Relaxed structures from a DFT study of these cases:
- a C dangling bond (backed by three Si) with added SH near the interface of SiO2 on the polar faces of 4H-SiC
- a C dangling bond (backed by three Si) near the interface of SiO2 on the polar faces of 4H-SiC

They can include metastable forms and reference structures, such as a clean host or a free molecule. Learned potentials proposed many of the starting structures, and made any amorphous part.

A periodic cell (C91H8O63SSi120), relaxed in r2SCAN:
283
Lattice="11.0972 0 0 -0.4268 11.089 0 -0.8096 0.6209 25.9901" pbc="T T T"
C 4.057 4.684 0.491
C 3.155 7.68 0.574
C 7.952 1.101 0.744
C 4.939 1.673 0.654
C 0.969 5.352 0.736
C 6.169 6.914 0.697
C 8.283 9.099 0.701
C 2.307 10.616 0.738
C 10.847 0.186 0.762
C 1.88 2.438 0.763
C 9.994 3.122 0.795
C 7.031 3.947 0.784
C 9.186 6.117 0.797
C 5.296 9.867 0.791
C 0.176 8.353 0.933
Si 3.626 2.945 1.226
Si 2.753 5.906 1.153
Si 5.736 5.183 1.288
Si 7.862 7.376 1.341
Si 4.871 8.13 1.314
Si 7.024 10.382 1.281
Si 1.459 0.719 1.381
Si 6.591 2.231 1.359
Si 0.597 3.632 1.391
Si 8.729 4.378 1.41
Si 1.918 8.887 1.373
Si 9.972 9.587 1.403
Si 4.027 11.091 1.363
Si 9.623 1.432 1.498
Si -0.238 6.619 1.469
C 2.748 5.888 3.118
C 6.591 2.196 3.244
C 3.618 2.94 3.16
C 5.724 5.156 3.193
C 7.879 7.363 3.228
C 4.875 8.112 3.208
C 7.031 10.356 3.197
C 4.029 11.077 3.244
C 1.467 0.709 3.262
C 9.597 1.433 3.334
C 0.613 3.647 3.27
C 8.729 4.399 3.278
C -0.23 6.599 3.314
C 1.919 8.849 3.253
C 9.997 9.571 3.275
Si 5.306 3.43 3.845
Si 2.338 4.166 3.818
Si 4.445 6.382 3.821
Si 6.589 8.61 3.832
Si 6.165 0.472 3.865
Si 3.183 1.22 3.86
Si 0.207 1.934 3.926
Si 8.293 2.675 3.9
Si 10.44 4.875 3.911
Si 7.433 5.638 3.857
Si 1.497 7.109 3.856
Si 9.579 7.845 3.896
Si 3.615 9.347 3.877
Si 0.623 10.069 3.889
Si 8.721 10.797 3.909
C 5.31 3.415 5.747
C 2.341 4.158 5.735
C 4.451 6.376 5.729
C 6.589 8.597 5.735
C 6.167 0.451 5.758
C 3.182 1.206 5.764
C 0.198 1.928 5.8
C 8.294 2.664 5.779
C 10.439 4.878 5.785
C 7.439 5.63 5.75
C 1.492 7.105 5.752
C 9.583 7.841 5.777
C 3.611 9.337 5.769
C 0.622 10.062 5.781
C 8.721 10.79 5.787
Si 1.48 0.7 6.411
Si 9.576 1.428 6.396
Si 6.582 2.17 6.384
Si 3.611 2.925 6.391
Si 0.639 3.658 6.389
Si 8.723 4.392 6.383
Si 5.727 5.144 6.366
Si 2.761 5.875 6.386
Si -0.218 6.609 6.379
Si 7.862 7.36 6.369
Si 4.885 8.097 6.377
Si 1.908 8.829 6.395
Si 10.009 9.564 6.406
Si 7.012 10.309 6.4
Si 4.036 11.059 6.398
C 7.861 7.358 8.245
C 1.478 0.696 8.299
C 9.575 1.417 8.267
C 6.579 2.152 8.267
C 3.612 2.911 8.291
C 0.643 3.653 8.267
C 8.728 4.383 8.259
C 5.725 5.137 8.25
C 2.758 5.867 8.285
C -0.214 6.607 8.255
C 4.886 8.088 8.272
C 1.906 8.822 8.285
C 10.011 9.562 8.289
C 7.013 10.305 8.292
C 4.033 11.047 8.294
Si 6.99 3.882 8.849
Si 9.161 6.138 8.838
Si 7.872 0.942 8.925
Si 4.881 1.676 8.947
Si 1.909 2.425 8.934
Si 10.037 3.131 8.862
Si 4.032 4.633 8.926
Si 1.052 5.37 8.919
Si 6.163 6.854 8.898
Si 3.188 7.589 8.924
Si 0.197 8.325 8.91
Si 8.296 9.07 8.911
Si 5.308 9.807 8.929
Si 2.33 10.547 8.923
Si -0.666 11.291 8.918
C 10.049 3.111 10.723
C 6.982 3.864 10.7
C 9.161 6.134 10.686
C 7.877 0.938 10.836
C 1.906 2.426 10.839
C 4.037 4.626 10.834
C 1.051 5.359 10.828
C 6.165 6.845 10.795
C 3.192 7.584 10.83
C 0.192 8.312 10.801
C 8.295 9.06 10.805
C 5.309 9.799 10.834
C 2.325 10.54 10.81
C -0.67 11.291 10.81
C 4.878 1.667 10.876
Si 8.73 4.37 11.119
Si 1.471 0.691 11.42
Si 5.769 5.108 11.404
Si -0.258 6.576 11.409
Si 7.881 7.313 11.4
Si 1.896 8.814 11.429
Si 10.011 9.558 11.41
Si 9.585 1.44 11.469
Si 6.604 2.178 11.465
Si 3.6 2.916 11.51
Si 0.602 3.637 11.467
Si 2.763 5.859 11.467
Si 4.9 8.074 11.474
Si 7.021 10.292 11.451
Si 4.019 11.012 11.487
C 8.736 4.345 12.843
C 1.475 0.685 13.276
C 5.814 5.087 13.285
C -0.286 6.541 13.31
C 7.9 7.278 13.295
C 1.878 8.804 13.303
C 10.014 9.566 13.28
C 7.023 10.282 13.337
C 6.617 2.179 13.4
C 0.562 3.633 13.419
C 2.781 5.867 13.374
C 4.918 8.059 13.417
C 4.016 10.986 13.406
C 9.581 1.457 13.452
C 3.581 2.928 13.472
Si 7.634 5.446 13.817
Si 8.353 2.886 13.903
Si 10.194 4.801 13.868
Si 4.552 6.303 13.94
Si 1.418 7.081 13.911
Si 9.596 7.82 13.86
Si 0.617 10.051 13.894
Si 6.168 0.423 13.967
Si 3.162 1.153 13.973
Si 0.225 1.88 14.006
Si 5.345 3.416 13.976
Si 6.661 8.529 13.975
Si 3.556 9.219 14.044
Si 8.727 10.778 13.956
Si 2.244 4.199 14.05
C 8.718 4.415 15.169
H 1.254 7.158 15.357
O 9.54 7.94 15.492
O 0.67 10.211 15.54
O 6.058 0.372 15.58
O 2.958 1.028 15.605
O 5.507 3.619 15.609
O 4.786 6.16 15.571
O 6.984 8.55 15.609
O 8.728 10.503 15.59
O 0.434 1.663 15.666
O 1.983 4.468 15.666
O 3.332 8.924 15.661
Si 1.532 0.541 16.23
Si 8.481 8.987 16.153
H 8.699 4.455 16.255
Si 5.176 4.906 16.537
Si 6.229 0.668 17.141
H 10.398 1.715 17.067
Si 2.384 5.108 17.108
O 2.422 6.723 17.105
Si 3.081 8.211 17.114
O 7.448 1.71 17.302
O 3.868 4.553 17.417
O 4.888 1.363 17.732
O 6.262 5.259 17.675
O 8.74 8.887 17.721
O 4.542 8.119 17.79
O 1.216 11.476 17.827
O 10.018 1.461 17.921
O 6.096 10.329 17.862
O 2.096 9.078 18.061
O 1.486 4.532 18.324
Si 8.606 2.058 18.374
O 8.692 3.678 18.529
Si 5.577 9.005 18.645
O 8.919 6.38 18.698
Si 8.382 7.894 18.945
Si 1.463 10.289 18.927
Si 4.535 2.141 19.109
O 6.772 8.005 19.08
O 2.959 2.484 19.162
Si 5.856 4.979 19.263
O 5.447 3.423 19.38
Si 8.674 4.979 19.496
Si 1.865 3.576 19.596
O 0.037 9.965 19.604
O 8.176 1.307 19.746
H 4.812 5.873 19.753
O 4.829 9.511 19.971
O 0.491 2.893 20.121
O 7.201 5.142 20.152
O 2.471 10.621 20.173
O 4.937 1.115 20.284
O 9.083 8.454 20.276
O 9.766 4.747 20.657
Si 4.026 10.716 20.664
Si -0.981 9.578 20.796
O 2.489 4.419 20.857
Si 8.663 1.026 21.257
Si -0.531 3.469 21.259
O 9.236 10.832 21.327
O 1.081 6.459 21.579
O 9.53 2.324 21.702
O -0.115 8.898 21.996
Si 1.677 5.041 22.118
O 7.324 0.828 22.17
O 4.478 10.622 22.216
O 0.422 4.04 22.454
Si 0.382 7.489 22.612
Si 5.573 11.507 23.035
O 10.133 6.715 23.157
O 2.526 5.28 23.469
O 1.612 7.756 23.649
O 5.188 1.599 23.743
O 8.809 4.529 24.068
O 2.286 10.191 24.248
O 9.74 2.191 24.329
O 4.327 3.769 24.326
O 4.989 6.146 24.253
O 6.743 8.325 24.296
O 4.07 8.472 24.328
O 8.596 10.627 24.298
O 6.068 10.701 24.337
O -0.025 11.496 24.28
O 2.647 1.68 24.383
Si 9.625 5.91 24.461
Si 3.691 5.199 24.594
H 9.713 9.311 24.573
Si 2.494 8.647 24.672
Si 4.125 2.252 24.75
Si 5.352 7.621 24.821
Si 7.278 9.79 24.848
Si 10.039 0.713 24.886
Si 1.471 11.416 24.875
Si 8.744 3.234 25.055
S -0.373 8.684 25.182
O 7.412 2.214 25.332
O -0.086 5.638 25.311
O 8.498 6.708 25.333
H 0.982 3.071 25.658
H 6.255 4.55 25.68
H 4.453 10.503 25.69

A periodic cell (C91H8O63SSi120), relaxed in r2SCAN:
283
Lattice="11.0972 0 0 -0.4268 11.089 0 -0.8096 0.6209 25.9901" pbc="T T T"
C 4.065 4.677 0.488
C 3.164 7.665 0.581
C 7.955 1.087 0.745
C 4.948 1.665 0.651
C 0.976 5.332 0.722
C 6.174 6.908 0.692
C 8.293 9.097 0.69
C 2.311 10.604 0.73
C 10.857 0.163 0.755
C 1.887 2.424 0.755
C 9.995 3.109 0.789
C 7.036 3.938 0.786
C 9.19 6.098 0.808
C 5.3 9.857 0.792
C 0.18 8.33 0.917
Si 2.756 5.892 1.148
Si 3.632 2.935 1.22
Si 5.741 5.176 1.285
Si 7.866 7.373 1.332
Si 4.877 8.122 1.317
Si 7.029 10.371 1.281
Si 1.461 0.704 1.374
Si 6.597 2.22 1.362
Si 0.6 3.614 1.383
Si 8.732 4.361 1.42
Si 1.922 8.865 1.356
Si 9.978 9.576 1.416
Si 4.03 11.082 1.357
Si 9.631 1.411 1.492
Si -0.217 6.598 1.459
C 2.747 5.878 3.113
C 6.591 2.186 3.245
C 3.619 2.932 3.156
C 5.725 5.148 3.19
C 7.88 7.356 3.222
C 4.874 8.102 3.207
C 1.909 8.84 3.238
C 7.03 10.347 3.198
C 4.028 11.068 3.24
C 1.467 0.701 3.257
C 9.597 1.423 3.331
C 0.613 3.639 3.263
C 8.729 4.387 3.284
C -0.232 6.592 3.305
C 9.991 9.567 3.286
Si 5.306 3.422 3.843
Si 2.338 4.157 3.815
Si 4.444 6.373 3.819
Si 6.589 8.602 3.831
Si 6.163 0.462 3.863
Si 3.182 1.212 3.856
Si 0.207 1.925 3.922
Si 8.293 2.663 3.901
Si 10.439 4.867 3.908
Si 7.434 5.63 3.856
Si 1.495 7.1 3.85
Si 9.577 7.838 3.895
Si 3.609 9.339 3.869
Si 0.619 10.062 3.886
Si 8.717 10.791 3.913
C 5.309 3.407 5.745
C 2.339 4.15 5.731
C 7.437 5.624 5.748
C 4.449 6.368 5.726
C 1.49 7.098 5.747
C 6.587 8.59 5.734
C 6.164 0.442 5.756
C 3.18 1.199 5.761
C 0.197 1.92 5.798
C 8.293 2.655 5.779
C 10.439 4.871 5.781
C 9.581 7.832 5.776
C 3.606 9.328 5.763
C 0.62 10.055 5.779
C 8.717 10.784 5.79
Si 1.479 0.693 6.408
Si 9.575 1.421 6.397
Si 6.58 2.162 6.383
Si 3.609 2.918 6.388
Si 0.637 3.651 6.387
Si 8.722 4.385 6.381
Si 5.725 5.136 6.364
Si 2.759 5.867 6.383
Si -0.22 6.602 6.378
Si 7.861 7.352 6.369
Si 4.882 8.09 6.374
Si 1.905 8.821 6.393
Si 10.007 9.557 6.405
Si 7.009 10.302 6.401
Si 4.033 11.051 6.395
C 5.723 5.13 8.249
C 7.858 7.351 8.244
C 1.475 0.689 8.298
C 9.573 1.411 8.267
C 6.577 2.146 8.266
C 3.61 2.905 8.289
C 0.641 3.646 8.265
C 8.726 4.377 8.257
C 2.756 5.86 8.282
C -0.216 6.601 8.253
C 4.883 8.082 8.27
C 1.904 8.815 8.283
C 10.008 9.555 8.288
C 7.009 10.298 8.292
C 4.03 11.039 8.291
Si 6.988 3.876 8.847
Si 9.158 6.131 8.836
Si 7.87 0.935 8.925
Si 4.878 1.669 8.946
Si 1.907 2.419 8.932
Si 10.035 3.125 8.861
Si 4.03 4.626 8.924
Si 1.05 5.364 8.918
Si 6.16 6.848 8.897
Si 3.185 7.583 8.922
Si 0.194 8.319 8.909
Si 8.293 9.063 8.911
Si 5.304 9.801 8.929
Si 2.327 10.54 8.922
Si -0.668 11.284 8.918
C 10.046 3.105 10.722
C 6.979 3.859 10.699
C 9.158 6.129 10.685
C 7.873 0.932 10.836
C 1.903 2.42 10.838
C 4.034 4.62 10.832
C 1.048 5.354 10.827
C 6.162 6.84 10.794
C 3.189 7.578 10.828
C 0.189 8.306 10.8
C 8.292 9.055 10.805
C 5.305 9.794 10.834
C 2.322 10.534 10.809
C -0.673 11.285 10.81
C 4.875 1.661 10.875
Si 8.727 4.364 11.118
Si 1.468 0.685 11.419
Si 5.766 5.102 11.403
Si -0.261 6.571 11.409
Si 7.878 7.308 11.4
Si 1.893 8.809 11.429
Si 10.008 9.552 11.409
Si 9.581 1.434 11.468
Si 6.601 2.172 11.464
Si 3.596 2.91 11.51
Si 0.598 3.631 11.466
Si 2.76 5.854 11.466
Si 4.897 8.069 11.474
Si 7.017 10.287 11.452
Si 4.016 11.007 11.487
C 8.732 4.341 12.843
C 1.472 0.68 13.275
C 5.81 5.082 13.285
C -0.289 6.536 13.31
C 7.896 7.273 13.296
C 1.874 8.799 13.303
C 10.011 9.561 13.28
C 7.019 10.278 13.339
C 6.614 2.176 13.4
C 0.558 3.628 13.417
C 2.777 5.862 13.372
C 4.915 8.055 13.417
C 4.013 10.981 13.408
C 9.577 1.452 13.451
C 3.577 2.923 13.472
Si 7.631 5.441 13.817
Si 8.35 2.881 13.902
Si 10.19 4.796 13.868
Si 4.548 6.299 13.94
Si 1.415 7.076 13.91
Si 9.592 7.816 13.862
Si 0.613 10.046 13.894
Si 6.164 0.42 13.97
Si 3.158 1.148 13.974
Si 0.221 1.876 14.004
Si 5.342 3.412 13.977
Si 2.24 4.195 14.049
Si 6.657 8.525 13.977
Si 3.552 9.214 14.045
Si 8.723 10.774 13.956
C 8.714 4.41 15.169
H 1.252 7.153 15.356
O 9.536 7.937 15.493
O 0.664 10.207 15.539
O 6.052 0.38 15.583
O 2.952 1.022 15.606
O 5.503 3.617 15.609
O 4.78 6.156 15.572
O 6.98 8.548 15.611
O 8.725 10.5 15.59
O 0.428 1.66 15.664
O 1.976 4.467 15.664
O 3.328 8.92 15.661
Si 1.524 0.538 16.231
Si 8.477 8.985 16.155
H 8.695 4.45 16.255
Si 5.169 4.902 16.538
Si 6.219 0.681 17.145
H 10.392 1.727 17.071
Si 2.376 5.104 17.108
O 2.42 6.72 17.106
Si 3.074 8.21 17.115
O 7.442 1.719 17.308
O 3.859 4.546 17.416
O 4.878 1.385 17.73
O 6.252 5.259 17.677
O 8.737 8.89 17.724
O 4.533 8.126 17.797
O 1.202 11.474 17.828
O 10.013 1.472 17.924
O 6.079 10.342 17.868
O 2.084 9.076 18.056
O 1.472 4.531 18.32
Si 8.601 2.069 18.379
O 8.688 3.689 18.533
O 8.914 6.387 18.706
Si 5.568 9.013 18.651
Si 1.451 10.284 18.926
Si 8.377 7.902 18.951
Si 4.523 2.153 19.114
O 6.766 8.016 19.081
O 2.948 2.498 19.184
Si 5.848 4.988 19.267
O 5.434 3.434 19.393
Si 8.667 4.987 19.504
Si 1.848 3.592 19.605
O 0.034 9.951 19.614
O 8.173 1.321 19.752
H 4.805 5.886 19.752
O 4.824 9.515 19.982
O 0.48 2.904 20.139
O 7.192 5.152 20.155
O 2.462 10.624 20.165
O 4.93 1.118 20.278
O 9.073 8.46 20.286
O 9.754 4.753 20.669
Si 4.013 10.723 20.661
Si -0.988 9.579 20.809
O 2.458 4.462 20.854
Si 8.656 1.03 21.262
Si -0.543 3.476 21.277
O 9.238 10.845 21.32
O 1.055 6.497 21.637
O 9.516 2.331 21.719
O -0.137 8.907 22.025
Si 1.661 5.07 22.132
O 7.306 0.81 22.153
O 4.439 10.639 22.22
O 0.411 4.061 22.469
Si 0.334 7.508 22.677
Si 5.562 11.5 23.028
O 10.073 6.726 23.185
O 2.54 5.298 23.467
O 5.224 1.623 23.734
O 1.517 7.732 23.772
O 8.802 4.475 24.037
O 8.511 10.726 24.228
O 0.003 11.546 24.248
O 4.328 3.77 24.323
O 5.012 6.138 24.255
O 6.763 8.324 24.301
O 4.061 8.442 24.309
O 2.224 10.14 24.267
O 6.011 10.663 24.327
O 2.693 1.654 24.363
O 9.767 2.177 24.354
Si 9.61 5.84 24.45
Si 3.703 5.201 24.591
Si 4.153 2.251 24.747
Si 2.498 8.611 24.696
Si 5.366 7.619 24.814
Si 7.282 9.82 24.824
Si 10.048 0.669 24.863
Si 1.48 11.422 24.864
H 9.222 8.285 24.979
Si 8.745 3.196 25.053
S -0.697 8.913 25.121
O 7.405 2.198 25.333
O -0.087 5.653 25.291
O 8.467 6.609 25.34
H 0.983 3.054 25.65
H 6.266 4.54 25.682
H 4.461 10.49 25.69

A periodic cell (C91H8O63SSi120, charge +1, net moment 1 μB), relaxed in r2SCAN:
283
Lattice="11.0972 0 0 -0.4268 11.089 0 -0.8096 0.6209 25.9901" pbc="T T T"
C 4.062 4.673 0.485
C 4.94 1.665 0.644
C 3.165 7.658 0.577
C 7.957 1.081 0.735
C 0.966 5.337 0.718
C 6.167 6.905 0.684
C 8.284 9.085 0.694
C 2.316 10.608 0.735
C 10.855 0.162 0.765
C 1.883 2.425 0.751
C 9.993 3.109 0.785
C 7.032 3.931 0.778
C 9.173 6.087 0.801
C 0.181 8.314 0.83
C 5.298 9.854 0.778
Si 3.63 2.936 1.222
Si 2.756 5.886 1.152
Si 5.737 5.171 1.283
Si 7.855 7.364 1.337
Si 4.878 8.12 1.314
Si 1.931 8.867 1.331
Si 7.024 10.367 1.275
Si 1.464 0.709 1.384
Si 6.593 2.216 1.353
Si 0.594 3.61 1.385
Si 8.722 4.354 1.424
Si 9.948 9.579 1.412
Si 4.037 11.083 1.361
Si 9.621 1.417 1.5
Si -0.248 6.576 1.474
C 2.744 5.874 3.109
C 6.591 2.18 3.236
C 3.618 2.929 3.153
C 5.724 5.144 3.185
C 7.875 7.35 3.221
C 4.871 8.1 3.2
C 1.899 8.834 3.213
C 7.029 10.343 3.19
C 4.029 11.065 3.236
C 1.468 0.701 3.257
C 9.597 1.421 3.331
C 0.612 3.64 3.258
C 8.726 4.381 3.283
C -0.237 6.596 3.302
C 9.998 9.555 3.268
Si 5.305 3.418 3.841
Si 2.338 4.154 3.817
Si 4.443 6.369 3.818
Si 1.495 7.098 3.847
Si 6.585 8.598 3.832
Si 6.164 0.459 3.865
Si 3.184 1.211 3.858
Si 0.207 1.925 3.925
Si 8.289 2.659 3.905
Si 10.434 4.862 3.909
Si 7.429 5.625 3.859
Si 9.568 7.834 3.9
Si 3.607 9.335 3.862
Si 0.622 10.061 3.884
Si 8.714 10.789 3.908
C 5.31 3.404 5.741
C 2.339 4.148 5.728
C 7.437 5.621 5.747
C 4.449 6.366 5.721
C 1.489 7.096 5.74
C 6.585 8.587 5.73
C 6.165 0.439 5.753
C 3.181 1.197 5.757
C 0.198 1.92 5.795
C 8.292 2.652 5.778
C 10.439 4.87 5.778
C 9.579 7.832 5.773
C 3.603 9.325 5.753
C 0.62 10.052 5.772
C 8.72 10.779 5.781
Si 1.48 0.691 6.409
Si 9.576 1.419 6.397
Si 6.58 2.159 6.386
Si 3.61 2.916 6.39
Si 0.639 3.65 6.389
Si 8.721 4.383 6.382
Si 5.724 5.133 6.365
Si 2.759 5.866 6.383
Si -0.219 6.601 6.379
Si 7.859 7.35 6.371
Si 4.88 8.087 6.372
Si 1.905 8.819 6.393
Si 10.009 9.555 6.406
Si 7.009 10.299 6.4
Si 4.033 11.047 6.394
C 5.723 5.129 8.246
C 7.859 7.35 8.242
C 1.476 0.688 8.294
C 9.574 1.409 8.264
C 6.577 2.144 8.265
C 3.611 2.904 8.286
C 0.642 3.646 8.264
C 8.727 4.375 8.254
C 2.756 5.859 8.279
C -0.215 6.6 8.25
C 4.883 8.081 8.265
C 1.904 8.814 8.28
C 10.009 9.554 8.285
C 7.011 10.297 8.288
C 4.032 11.038 8.287
Si 6.988 3.874 8.848
Si 9.16 6.131 8.837
Si 7.871 0.934 8.926
Si 4.879 1.668 8.947
Si 1.908 2.417 8.934
Si 10.037 3.123 8.862
Si 4.031 4.625 8.925
Si 1.052 5.363 8.92
Si 6.161 6.847 8.897
Si 3.187 7.581 8.923
Si 0.196 8.318 8.911
Si 8.295 9.062 8.912
Si 5.306 9.799 8.929
Si 2.329 10.538 8.923
Si -0.666 11.283 8.92
C 10.048 3.105 10.722
C 6.981 3.859 10.697
C 9.16 6.129 10.683
C 7.876 0.932 10.834
C 1.905 2.42 10.836
C 4.035 4.62 10.83
C 1.05 5.354 10.826
C 6.163 6.84 10.791
C 3.191 7.578 10.826
C 0.191 8.307 10.798
C 8.294 9.055 10.803
C 5.307 9.794 10.831
C 2.324 10.534 10.808
C -0.67 11.285 10.808
C 4.877 1.661 10.873
Si 8.727 4.366 11.118
Si 1.47 0.686 11.423
Si 5.767 5.103 11.404
Si -0.26 6.571 11.411
Si 7.879 7.309 11.402
Si 1.895 8.809 11.431
Si 10.01 9.553 11.411
Si 9.583 1.435 11.471
Si 6.602 2.173 11.466
Si 3.599 2.911 11.512
Si 0.601 3.632 11.47
Si 2.762 5.854 11.468
Si 4.899 8.069 11.476
Si 7.019 10.287 11.453
Si 4.018 11.007 11.49
C 8.738 4.34 12.841
C 1.476 0.681 13.277
C 5.814 5.083 13.283
C -0.286 6.537 13.31
C 7.9 7.273 13.295
C 1.878 8.799 13.303
C 10.015 9.562 13.279
C 7.022 10.279 13.337
C 9.582 1.453 13.449
C 6.618 2.176 13.398
C 0.563 3.629 13.419
C 2.781 5.862 13.373
C 4.918 8.056 13.416
C 4.017 10.982 13.408
C 3.581 2.923 13.471
Si 7.634 5.442 13.817
Si 8.353 2.882 13.903
Si 10.194 4.797 13.87
Si 4.552 6.3 13.942
Si 1.419 7.077 13.913
Si 9.595 7.817 13.863
Si 0.617 10.047 13.898
Si 6.168 0.422 13.972
Si 3.162 1.149 13.977
Si 0.225 1.877 14.009
Si 5.346 3.413 13.978
Si 6.661 8.527 13.979
Si 3.556 9.215 14.047
Si 8.727 10.776 13.955
Si 2.245 4.196 14.054
C 8.716 4.413 15.167
H 1.256 7.152 15.359
O 9.539 7.94 15.493
O 0.67 10.209 15.543
O 6.061 0.385 15.585
O 2.958 1.024 15.608
O 5.511 3.619 15.609
O 4.789 6.158 15.571
O 6.986 8.553 15.611
O 8.73 10.507 15.588
O 0.433 1.659 15.668
O 1.987 4.468 15.668
O 3.332 8.923 15.662
Si 1.532 0.539 16.235
Si 8.483 8.992 16.154
H 8.696 4.453 16.253
Si 5.181 4.906 16.539
Si 6.232 0.686 17.147
H 10.408 1.723 17.089
Si 2.39 5.109 17.11
O 2.429 6.725 17.107
Si 3.081 8.215 17.118
O 7.455 1.726 17.308
O 3.873 4.552 17.42
O 4.893 1.389 17.737
O 6.269 5.263 17.673
O 8.748 8.906 17.722
O 4.541 8.134 17.797
O 1.213 11.479 17.834
O 10.024 1.472 17.941
O 6.094 10.347 17.87
O 2.093 9.081 18.064
O 1.49 4.535 18.327
Si 8.612 2.084 18.377
O 8.711 3.704 18.52
Si 5.581 9.017 18.648
O 8.939 6.404 18.7
Si 8.387 7.913 18.943
Si 1.471 10.293 18.934
Si 4.551 2.16 19.121
O 6.777 8.014 19.071
O 2.976 2.508 19.204
Si 5.872 4.995 19.265
O 5.464 3.44 19.396
Si 8.691 5.002 19.491
Si 1.877 3.604 19.612
O 0.058 9.961 19.638
O 8.176 1.358 19.762
H 4.828 5.892 19.752
O 4.848 9.517 19.988
O 7.219 5.162 20.15
O 0.515 2.912 20.156
O 2.488 10.632 20.171
O 4.96 1.124 20.288
O 9.072 8.482 20.282
O 9.784 4.771 20.655
Si 4.041 10.728 20.662
Si -0.994 9.602 20.804
O 2.482 4.49 20.858
Si 8.671 1.066 21.263
Si -0.517 3.5 21.274
O 9.244 10.872 21.326
O 1.088 6.541 21.636
O 9.543 2.357 21.729
Si 1.684 5.103 22.126
O -0.18 8.923 22.052
O 7.338 0.849 22.183
O 4.473 10.643 22.225
O 0.432 4.1 22.47
Si 0.291 7.502 22.651
Si 5.591 11.504 23.036
O 10.044 6.687 23.137
O 2.545 5.378 23.471
O 5.229 1.593 23.779
O 1.368 7.777 23.855
O 8.801 4.465 24.024
O 4.276 3.754 24.284
O 5.046 6.098 24.269
O 6.755 8.301 24.294
O 4.027 8.367 24.274
O 2.241 10.132 24.278
O 6.075 10.658 24.32
O 8.591 10.667 24.278
O -0.009 11.439 24.306
O 2.67 1.652 24.353
O 9.812 2.198 24.354
Si 9.569 5.853 24.434
H -0.194 9.636 24.521
Si 3.705 5.201 24.586
Si 4.137 2.245 24.743
Si 2.484 8.59 24.697
Si 5.363 7.594 24.804
Si 7.31 9.773 24.827
Si 10.041 0.706 24.89
Si 1.504 11.415 24.883
Si 8.754 3.201 25.048
S -0.934 8.686 25.122
O 7.443 2.167 25.323
O -0.117 5.731 25.291
O 8.415 6.569 25.343
H 0.984 3.057 25.646
H 6.269 4.541 25.674
H 4.465 10.49 25.676
